rhombohedral Co8GaGe7 (R3, No. 146), double counting: fixed, bands: r2scan, kelvin: 600 / r2SCAN+DMFT at 600 K with a fixed double counting, paramagnetic, with an assumed rate for phonons (remark: with mostly assumed scattering) / ρ(T = 600 K) calculated within DMFT 250 micro-ohm cm / DMFT Seebeck coefficient at 600 K -7.4 uV/K
tetragonal Fe6Ga2B (P4/mmm, No. 123), double counting: fixed, bands: r2scan, kelvin: 600 / r2SCAN+DMFT at 600 K with a fixed double counting, paramagnetic, with an assumed rate for phonons / ρ(T = 600 K) calculated within DMFT 132 micro-ohm cm / Seebeck coefficient S of the paramagnetic phase at T = 600 K from DMFT 1 uV/K
pyrochlore Tl2Ru2O7 / r2SCAN+DMFT at 600 K, paramagnetic, with an assumed rate for phonons / ρ(T = 600 K) calculated within DMFT 247 micro-ohm cm / DMFT Seebeck coefficient at 600 K 13.6 uV/K
rhombohedral Ho2Fe3Al (R-3m, No. 166) / r2SCAN+DMFT at 600 K with a fixed double counting, paramagnetic, with an assumed rate for phonons / ρ(T = 600 K) calculated within DMFT 113 micro-ohm cm